Calculated properties

PBEsol (partly with r2SCAN force constants) + T-matrix and Boltzmann transport run on periclase (magnesium oxide), Re substituting for Mg, charge state +2, 3 unpaired electrons, free-carrier scattering neglected, defect concentration 1 × 10²⁰ cm⁻³ (remark: the same calculation in r2SCAN missed its lab check on dopants that give free carriers; leaves out scattering by the defect's spin or reorientation) finished: mean phonon-defect scattering rate at 2 THz (mass perturbation only) = 12 ns⁻¹, mean phonon-defect scattering rate at 3 THz (mass perturbation only) = 500 ns⁻¹, mean phonon-defect scattering rate at 4 THz (mass perturbation only) = 170 ns⁻¹, mean phonon-defect scattering rate at 6 THz (mass perturbation only) = 45 ns⁻¹, mean phonon-defect scattering rate at 8 THz (mass perturbation only) = 25 ns⁻¹, mean phonon-defect scattering rate at 12 THz (mass perturbation only) = 20 ns⁻¹